First-principles data

gaseous Ga(C5Me5) (name: (pentamethylcyclopentadienyl)gallium) was studied in B2GP-PLYP-D3(BJ)//ωB97X-D3(BJ) (remark: not checked against measurements), where its vertical ionization energy equals 7.76 eV.
An O atom (bonded to 3 In and 1 Ga at 1.95 to 2.30 Å) in amorphous In-Ga oxide (In:Ga = 2:1) (defect-free, quenched sample 1) was studied in LAK on r2SCAN geometries (remark: such values missed their lab check; a learned potential made the glass), where its quadrupole coupling C_Q of ¹⁷O equals -1.20 MHz.
Within optB88-vdW//r2SCAN+rVV10, the reaction O-[C3H9Si]* + RuCpEt(CO)2 → O-Ru(C5H5)(CO)2* + [C3H9Si]Et (RuCpEt(CO)2 = dicarbonyl(cyclopentadienyl)(ethyl)ruthenium) at a full inhibitor layer of (dimethylamino)trimethylsilane (bound by SiMe3(NMe2) + H* → SiC3H9* + C2H7N; 2.8 per nm²) on OH-terminated amorphous SiO$_{2}$ (4.1 OH nm⁻²) (1.45 nm² cell) (remark: not checked against measurements; from a constrained structure, not a true saddle; one patch of a glass that a learned potential made; the slab has a lower form) is found to have a transition-state energy (relative to the separated reactants) of 3.19 eV and an activation barrier (from the adsorbed state) of 4.02 eV.
Within LAK with a full core hole on r2SCAN geometries, an O atom (neighbours In at 2.04 Å (which has 5 O), In at 2.06 Å (6 O), In at 2.09 Å (5 O)) in glassy In$_{2}$O$_{3}$ (defect-free, quenched sample 2, 1 eV broadening, energy scale calibrated to ZnO's measured peak) (remark: not checked against measurements; a learned potential made the glass) is found to have a peak cross-section of the O K-edge absorption (1st of 2 peaks) of 0.97 Mb and a peak cross-section of the O K-edge absorption (2nd of 2 peaks) of 0.88 Mb.
a pair of neutral Be and Sr atoms in vacuum (lowest electronic state found) was studied in scalar-relativistic r2SCAN, where its highest occupied orbital energy (0.1 Å apart) equals -3.90 eV, its highest occupied orbital energy (0.125 Å apart) equals -3.86 eV, its highest occupied orbital energy (0.15 Å apart) equals -3.84 eV, its highest occupied orbital energy (0.2 Å apart) equals -3.88 eV, its highest occupied orbital energy (0.25 Å apart) equals -3.96 eV and its highest occupied orbital energy (0.3 Å apart) equals -3.54 eV.
Within PBEsol (partly with r2SCAN force constants) + T-matrix and Boltzmann transport, Na at an interstitial site (Na$_{\mathrm{i}}$) in diamond cubic silicon (Fd$\bar{3}$m) (charge +1, no free-carrier scattering, 1e20 defects/cm³) (remark: the same calculation in r2SCAN missed its lab check on dopants that give free carriers) is found to have a lattice thermal conductivity at 300 K (with only the defect's force-constant change, as if it had no mass) of 101 W/(m K).
NH3 adsorbed on Ru(10-15) was studied in rev-vdW-DF2 (remark: this method missed its lab check on binding energies), where its harmonic free energy of adsorption at 10 Pa (200 °C) equals -0.24 eV, its harmonic free energy of adsorption at 10 Pa (300 °C) equals -0.03 eV and its harmonic free energy of adsorption at 10 Pa (400 °C) equals 0.18 eV.
Within RPBE on rescaled rev-vdW-DF2 geometries, a single Hf-for-Ir substitution 4.4 Å under the mixed Al–Ir termination of IrAl(110) (remark: the same calculation in rev-vdW-DF2 missed its lab check on pure metals) is found to have a substitution energy (Hf taken from solid Hf, Ir returned to solid Ir) of 1.95 eV.
A surface Ni atom (bonded to H and 4 Si, and to Al of the adsorbate; 0.2 Å above the adsorbate-free surface's top heavy atom) beside reacted AlMe3 (split into C2H6Al (on Ni and Si) and CH3 (on Si)) on bare (010) surface of NiSi (space group Pnma, b < a and b < c) (coverage 0.89 per nm²) was studied in r2SCAN+rVV10 (remark: the thin slab distorts; the surface is metastable, as it has a lower form; other products may be lower), where its bond length Ni-H equals 1.59 Å, its shortest bond length Ni-Si equals 2.23 Å, its longest bond length Ni-Si equals 2.35 Å and its bond length Ni-Al (to the adsorbate) equals 2.48 Å.
Substitutional Hf on the Ti site at the coherent (111) twin boundary with the mirror plane on the cation layer in TiN (titanium nitride) (Fm$\bar{3}$m) was studied in PBEsol on r2SCAN geometries (remark: not checked against measurements), where its segregation energy (on the site nearest the fault plane, negative if bound) equals -0.239 eV.
Within r2SCAN, an Ca atom inserted into amorphous SiO$_{2}$ (charge +1, Fermi level at mid-gap, mean over cells' lowest sites) (remark: not checked against measurements; a learned potential made the glass) is found to have a solution energy (against bulk Ca) of -0.99 eV and a solution energy (against a free Ca atom) of -3.09 eV.
the reaction SiH2N(CH3)2* → N(CH3)2* + SiH2* on Si-terminated MnP-type RhSi(011) (axes b < a < c) was studied in RPBE//rev-vdW-DF2, where its activation barrier from the adsorbed reactant equals 0.51 eV.
Within HSE06 (relaxed in HSE06), F_O in a-InGaZnO$_{4}$ (at an O site originally bonded to In at 2.05 Å, In at 2.06 Å, In at 2.12 Å) (remark: a learned potential made the glass; not checked against measurements; one site in one model) is found to have a reaction energy of filling the O vacancy (negative if favourable) (from ½F2, charge 0 when empty and +1 when filled, Fermi level at the conduction band minimum) of -3.96 eV and a reaction energy of filling the O vacancy (negative if favourable) (from ½F2, charge +2 when empty and +1 when filled, Fermi level at the conduction band minimum) of -3.88 eV.
BeO (wurtzite), Mg content 8.33% of cation sites (stress-free, one quasi-random Be44Mg4O48 cell, single domain) was studied in LDA (remark: not checked against measurements), where its piezoelectric constant e33 equals 0.87 C/m², its piezoelectric constant e31 equals -0.39 C/m², its piezoelectric constant e15 equals -0.16 C/m² and its piezoelectric constant e31,f of a clamped film equals -0.62 C/m².
dissociative electron capture by gaseous MnF$_{3}$ to give MnF$_{2}$ + F⁻ was studied in PBE0-D3(BJ)//ωB97X-D3(BJ) (remark: not checked against measurements), where its thermochemical threshold energy at 0 K equals -0.12 eV.
Within r2SCAN, Si-doped polar orthorhombic (Pca2_1) Hf$_{0.5}$Zr$_{0.5}$O$_{2}$ with Si on 3.12% of the cation sites and uncompensated vacancies on 1.56% of the O sites (stress-free, one quasi-random Zr16Hf15SiO63 cell) (remark: not checked against measurements) is found to have a mean static permittivity (at fixed strain) of 23.6, a mean optical permittivity of 4.97, a static permittivity along the long axis a (at fixed strain) of 20.7, a static permittivity along b (at fixed strain) of 25.1 and a static permittivity along the polar axis c (at fixed strain) of 25.1.
Within DD-RSH-CAM, Mo at an interstitial site (Mo$_{\mathrm{i}}$) in Al$_{7}$ScN$_{8}$ (Cm) (an ordered alloy) (remark: a lower state may be missing; a further charge may be stable; this method missed its lab check) is found to have a highest stable charge of 5 e and a lowest stable charge of 0.00 e.
Within PBE0-D3(BJ), the gas-phase reaction GeMe2(NMe2)2 → GeMe2(NMe2) + NMe2 is found to have a Ge-N distance to the leaving ligand in the reactant of 1.839 Å, a total Wiberg-Mayer bond order to the leaving ligand of 0.84, a relaxed force constant of the bond that breaks of 311 N/m, a Bader charge on the leaving ligand in the reactant of -0.56 e and an electronic dissociation energy to unrelaxed fragments of 325 kJ/mol.
Within HSE06 on r2SCAN geometries, an Mo atom inserted into amorphous Zn$_{2}$SiO$_{4}$ (charge +1, Fermi level at mid-gap, mean over cells' lowest sites) (remark: not checked against measurements; a learned potential made the glass; an electronic state is unsure) is found to have a solution energy (against a free Mo atom) of -4.40 eV.
RuCp2 adsorbed on Si0.5Ge0.5(100)-(2×1), with one Cl on each dimer atom (coverage 0.82 per nm², intact) was studied in rev-vdW-DF2//r2SCAN+rVV10 (remark: not checked against measurements; the gap nearly closes, so it's sensitive to the cell and method; one random arrangement of the alloy), where its adsorption energy (negative if bound) equals -0.48 eV.
Within optB88-vdW//rev-vdW-DF2, MoO$_{2}$Cl$_{2}$(a) + AlH$_{2}$(a) → AlH$_{2}$Cl(a) + MoO$_{2}$Cl(a) on a Mo(110) surface (remark: this method puts whole depositions too far uphill) is found to have a reaction energy (each species adsorbed separately) of -0.21 eV.
Within PBEsol on rescaled r2SCAN geometries, a freestanding NW (wire axis ∥ [10$\bar{1}$0], D = 0.87 nm) of Os (osmium) (P6$_{3}$/mmc) (20 atoms per repeat) (remark: functionals differ widely on its moments) is found to have a density of states at the Fermi level of 1.57 states/(eV atom).
Within ωB97M-V/SMD//B3LYP-D4, the aqueous oxidation of the Si-H bond of Si(OH)-H on an edge of a ten-atom cage cut from silicon and capped with H, as on a (100) face (a cluster model of silicon) by HO2⁻ (3 further explicit waters, etchant at 1 mol/L, multistep oxidation) (remark: this method missed its lab check; the change with temperature is unreliable; probably too high, as this functional overestimates saddles with a long O-O bond) is found to have a Gibbs energy barrier at 80 °C (largest rise from the reactants or any minimum reached first) of 61.6 kJ/mol and a log10 of the Eyring rate per bond in s⁻¹ (80 °C, 1 mol/L of etchant) of 3.8.
Within RPA@PBEsol//r2SCAN+rVV10, RuO$_{4}$/β-Si$_{3}$N$_{4}$(0001) with 6.0 OH and 6.0 NH per nm² (coverage 0.67 per nm², intact) (remark: not checked against measurements; the surface is metastable, as it has a lower form) is found to have an adsorption energy (negative if bound) of -0.32 eV.
Within HSE06 on r2SCAN geometries, an O atom (bonded to 2 In and 1 Zn at 1.88 to 2.15 Å) in amorphous In-Ga-Zn-O (In:Ga:Zn = 2:2:1) (defect-free, quenched sample 7) (remark: such values missed their lab check; a learned potential made the glass) is found to have a quadrupole coupling C_Q of ¹⁷O of 3.98 MHz.
Within r2SCAN-D4/SMD//B3LYP-D4, water attack on cluster-modeled SiGe (Ge(OH)$_{3}$-SiH$_{3}$) with Ge-Si bond rupture in aqueous solution (3 further explicit waters, in pure water, associative path) (remark: this method missed its lab check; the change with temperature is unreliable; ωB97M-V's barriers for Ge and SiGe are far above those from measured etch rates) is found to have a log10 of the Eyring rate per bond in s⁻¹ (80 °C, in pure water) of -12.1 and a log10 of the Eyring rate per bond in s⁻¹ (160 °C, in pure water) of -9.1.
Within a collision-limit estimate on ωB97M-V//PBE0-D3(BJ), the gas-phase reaction CCl4 → CCl3 + Cl (remark: not checked against measurements) is found to have a log10 of an upper bound on the high-pressure rate constant in s⁻¹ (200 °C) of -13.6, a log10 of an upper bound on the high-pressure rate constant in s⁻¹ (300 °C) of -8.1 and a log10 of an upper bound on the high-pressure rate constant in s⁻¹ (400 °C) of -4.2.
Within CCSD(T)//ωB97X-D3(BJ), the dissociation of gaseous CoF into Co and F atoms (remark: not checked against measurements; a ground state's spin is unsure) is found to have a bond dissociation energy at 0 K of 4.82 eV.
Within transition-state theory on r2SCAN+rVV10, Mo(C6H6)2 adsorbed on a full inhibitor layer of bis(dimethylamino)dimethylsilane (bound by SiMe2(NMe2)2 + H* → SiC4H12N* + C2H7N; 1.8 per nm²) on OH-terminated amorphous Al$_{2}$O$_{3}$ (7.2 OH nm⁻²) (1.11 nm² cell) (remark: not checked against measurements; a structure isn't fully relaxed; one patch of a glass that a learned potential made; the slab has a lower form; with estimated vibrations) is found to have a Arrhenius activation energy of molecular desorption (250 °C) of 0.51 eV, a log10 of the prefactor of molecular desorption in s⁻¹ (250 °C) of 16.4, a log10 of the rate constant of molecular desorption in s⁻¹ (150 °C) of 10.3, a log10 of the rate constant of molecular desorption in s⁻¹ (250 °C) of 11.5 and a log10 of the rate constant of molecular desorption in s⁻¹ (350 °C) of 12.3.
Within r2SCAN+rVV10, the reaction H(g) + SiH3* → SiH2* + H2(g) (abstraction by a radical) at a surface C atom on (000$\bar{1}$) surface of 4H-SiC with H adsorbed on the remaining sites (a neighbouring C bears H, 0.98 nm² cell) (remark: the saddle may be that of another motion) is found to have a change in the cell's outward dipole (at the transition state, from the surface before the step) of -0.02 e Å.
Within RPBE//r2SCAN+rVV10, the ligand transfer F* + AlCl2(CH3) → Cl* + AlFCl(CH3), which hands Cl to a top Hf atom (originally bonded to 5 F and 1 O) on amorphous HfO2 with 6.7 F per nm² (1.19 nm² cell) (remark: not checked against measurements; one patch of a glass that a learned potential made; the surface is metastable, as it has a lower form) is found to have an adsorption energy before reaction (negative if bound) of -0.86 eV, a reaction energy (from the separated reactants to the separated products) of 0.07 eV, a reaction energy (from the separated reactants to the adsorbed products, before desorption) of -0.83 eV and a desorption energy of the gaseous product of 0.91 eV.
isolated Ti_ad on pseudomorphic Ti_2ML/Ta(110) was studied in PBEsol (remark: the same calculation in r2SCAN+rVV10 missed its lab check on metal adatoms; the added element's arrangement is assumed), where its adsorption energy from the free atom (negative if bound) equals -4.691 eV.